According to HISS, interstitial H near the interface of Al2O3 on As-terminated GaAs(001) (1.0 Å into the GaAs from interface 2, the lower As-terminated (001) face of GaAs against Al2O3, bonded to 1 As at charge +1, bonded to 1 As at charge -1) (remark: one site in one model; the same calculation in HSE06 missed its lab check) has a transition level above valence band of GaAs (+1/-1) of 1.06 eV.
According to TASK, V_As near the interface of coherently strained Al0.25Ga0.75As on GaAs(001) (at a depth of 7.8 Å in the Al0.25Ga0.75As from interface 2, with 1 Al + 3 Ga as nearest neighbors) (remark: one site in one model; the same calculation in HSE06 missed its lab check) has a transition level above valence band of GaAs (+1/-1) of 0.60 eV.
According to HSE06, an H interstitial near where HfO2 meets the (110) face of GaAs (0.2 Å into the GaAs from interface 2, the lower (110) face of GaAs against HfO2, bonded to 1 O at charge +1, bonded to 2 Hf at charge -1) (remark: one site in one model; one charge is only metastable; its depth differs with its charge; this method missed its lab check) has a transition level above valence band of GaAs (0/-1) of -0.20 eV, a transition level below conduction band of GaAs (0/-1) of 1.45 eV, a transition level above valence band of amorphous HfO2 (0/-1) of 2.90 eV and a transition level below conduction band of amorphous HfO2 (0/-1) of 2.65 eV.